DFT results

monoclinic Rb₂Nd₂PaS₆ in C2/m was studied in r2SCAN+rVV10, where its hole effective mass along [100] equals 16 m_0 and its m*h,b equals 23 m_0.

Within r2SCAN+rVV10, monoclinic C₁₅H₁₂FN₃O in P2₁ is found to have a m*h,b of 1.6 m_0.

monoclinic PdGeSbO₆ in C2/c was studied in r2SCAN meta-GGA, where its mh* at 5° from [101] equals 1.3 m_0, its m*h,b equals 1.5 m_0 and its effective hole mass along a direction 24° from the a axis equals 2.2 m_0.

Within r2SCAN+rVV10, monoclinic metaarsenic acid in P2₁/c is found to have an effective mass of holes at 10° to the c-axis of 4.5 m_0, a m*h,b of 8.2 m_0 and a hole effective mass at 10° from the normal to the bc plane of 17 m_0.

Within r2SCAN+rVV10, Rb3DyHo2S6 in C2/m is found to have a m*h,b of 0.64 m_0, a hole effective mass along [100] of 0.64 m_0 and a hole effective mass mh* normal to the (001) plane of 4.5 m_0.

Within r2SCAN meta-GGA, orthorhombic RbAgCO₃ in Ibca is found to have a m*h,b of 3.2 m_0, a hole effective mass along [100] of 8.2 m_0 and a hole effective mass along [001] of 11 m_0.

orthorhombic K₂NaGaO₃ in Cmme was studied in r2SCAN meta-GGA, where its hole effective mass along [100] equals 4.1 m_0, its hole effective mass along [001] equals 4.9 m_0 and its m*h,b equals 5.4 m_0.

Within r2SCAN meta-GGA, BaPtO3 in C2/m is found to have an effective mass of holes at 4° to the c-axis of 1.3 m_0, a hole effective mass at 4° from the normal to the bc plane of 5.0 m_0 and a m*h,b of 5.7 m_0.

monoclinic C₆H₆ClNO₂S in Cc was studied in r2SCAN+rVV10, where its effective hole mass along a direction 4° from the a axis equals 8.8 m_0 and its m*h,b equals 16 m_0.

Within r2SCAN meta-GGA, monoclinic CaNbF₆ in C2 is found to have a hole effective mass along [100] of 13 m_0 and a m*h,b of 37 m_0.

Within r2SCAN+rVV10, monoclinic CuGaTeSe in Cc is found to have a hole effective mass at 18° from the normal to the bc plane of 0.29 m_0, a m*h,b of 0.58 m_0 and an effective mass of holes at 18° to the c-axis of 0.85 m_0.

Within r2SCAN meta-GGA, PbTc(PO4)2 in C2/m is found to have a hole effective mass along [100] of 2.7 m_0 and a m*h,b of 4.8 m_0.

monoclinic Na₄MgGe₂S₆ in C2 was studied in r2SCAN meta-GGA, where its hole effective mass at 4° from the normal to the bc plane equals 0.86 m_0, its m*h,b equals 2.6 m_0 and its effective mass of holes at 4° to the c-axis equals 8.6 m_0.

Within r2SCAN+rVV10, tetragonal FrNa₂PS₄ in I4̄2m is found to have an in-plane (ab) hole effective mass of 1.6 m_0 and a hole effective mass along [001] of 2.5 m_0.

Within r2SCAN meta-GGA, KCe2N3 in P63/mmc is found to have an in-plane (ab) hole effective mass of 0.89 m_0.

Within r2SCAN+rVV10, RbBaPSe4 in P21/m is found to have a m*h,b of 0.34 m_0, an effective hole mass along a direction 2° from the a axis of 2.8 m_0 and a hole effective mass at 2° from the normal to the ab plane of 16 m_0.

CaCeFeN3 in P21/m was studied in r2SCAN meta-GGA, where its m*h,b equals 4.2 m_0, its mh* at 7° from [101] equals 5.0 m_0 and its mh* at 11° from [101̄] equals 46 m_0.

Within r2SCAN meta-GGA, RbBrF6 in R-3m is found to have an in-plane (ab) hole effective mass of 9.7 m_0 and a hole effective mass along [001] of 3.6 m_0.

Cd4TeSe3 in Pmm2 was studied in r2SCAN+rVV10, where its hole effective mass along [100] equals 0.20 m_0, its hole effective mass along [001] equals 1.1 m_0 and its m*h,b equals 45 m_0.

orthorhombic SiSeS in Ima2 was studied in r2SCAN+rVV10, where its hole effective mass along [100] equals 1.2 m_0, its hole effective mass along [001] equals 1.4 m_0 and its m*h,b equals 9.5 m_0.

CoOs2F12 in P-1 was studied in r2SCAN+U+rVV10, where its effective hole mass along a direction 7° from the a axis equals 7.3 m_0 and its mh* (19° from b*) equals 28 m_0.

Within r2SCAN+rVV10, trigonal RaSr₂Po₃ in P3̄m1 is found to have an in-plane (ab) hole effective mass of 0.67 m_0 and a hole effective mass along [001] of 0.56 m_0.

Within r2SCAN meta-GGA, monoclinic K₃CuMg₂F₉ in C2/m is found to have a m*h,b of 4.5 m_0.

Within r2SCAN meta-GGA, Li6NBrCl2 in C2/m is found to have an effective hole mass along a direction 3° from the a axis of 2.4 m_0, a hole effective mass at 3° from the normal to the ab plane of 20 m_0 and a m*h,b of 38 m_0.

LiTlNpCl6 in P-31c was studied in r2SCAN+rVV10, where its in-plane (ab) hole effective mass equals 12 m_0 and its hole effective mass along [001] equals 4.5 m_0.

Within r2SCAN+rVV10, triclinic C₇H₈N₂O₄S in P1̄ is found to have a mh* at 12° from [101] of 6.0 m_0 and an effective hole mass along a direction 18° from the a axis of 14 m_0.

Rb2H(BH4) in Imm2 was studied in r2SCAN meta-GGA, where its hole effective mass along [001] equals 4.9 m_0, its m*h,b equals 6.3 m_0 and its hole effective mass along [100] equals 7.3 m_0.

Within r2SCAN+rVV10, triclinic C₁₆H₁₂ClN₃S in P1̄ is found to have a mh* at 5° from [111̄] of 1.5 m_0, a mh* at 20° from [111] of 4.0 m_0 and a mh* at 24° from [11̄0] of 28 m_0.

orthorhombic Cs₄Cl₃F in Cmmm was studied in r2SCAN+rVV10, where its hole effective mass along [001] equals 4.0 m_0, its hole effective mass along [100] equals 34 m_0 and its m*h,b equals 46 m_0.

Within r2SCAN meta-GGA, monoclinic LSO in P2₁/c is found to have a hole effective mass along [001] of 2.2 m_0 and a m*h,b of 2.3 m_0.

Within r2SCAN meta-GGA, AgRhS2 in P3m1 is found to have an in-plane (ab) hole effective mass of 1.2 m_0 and a hole effective mass along [001] of 1.5 m_0.

triclinic Ra₃Ti₃O₈ in P1̄ was studied in r2SCAN+U, where its hole effective mass at 10° from the b axis equals 0.69 m_0, its hole effective mass at 10° from the normal to the ab plane equals 5.3 m_0 and its hole effective mass at 13° from the normal to the bc plane equals 10 m_0.